DFT results

MnSiO3 [C2221]; r²SCAN+U; net magnetic moment: 0.00 μB per atom
CoLuTe [F-43m]; r2SCAN; density: 10.26 g/cm³; energy above competing phases: 258 meV/atom; cohesive energy: 4.45 eV/atom
SrNa4SI4 [P4_2/m]; diffusion Monte Carlo on cohesion (with LDA's fixed nodes, against r²SCAN); correction by diffusion Monte Carlo to the cohesive energy: -0.10 eV per atom
TaOCl2 [C2/m]; PBE; net magnetic moment: 0.00 μB per atom
InCsTe2 [C2/c]; r²SCAN+rVV10; formation energy: -0.88 eV per atom
Sm2Zn7As7 [R3m]; r2SCAN; volume: 21.9 Å³ per atom
Tc5MoLi7O24 [Pmn2_1]; r2SCAN; Bader charge of O: -0.93 e
SrSeO3 [P2_1/m]; AFQMC on cohesion (with the RPA's size correction); cohesive energy by AFQMC: 4.60 eV per atom; share of the cohesive energy that comes from correlation: 47 %
TiI2F2 [Immm], spin-unpolarized; r²SCAN+D4; density: 4.01 g/cm³
BeCaPH [P3m1]; r2SCAN; volume: 13.5 Å³ per atom
AlOI [Pmmn]; rev-vdW-DF2; formation energy: -1.90 eV per atom
CoO2 [Pnma]; r2SCAN; net magnetic moment: 0.00 μB per atom